beta1-ZnNi(110) surface, 7.7 Å slab
functional: GGA-PBEsol
DOS near EF (about ±0.2 eV): 0.540 states/eV per atom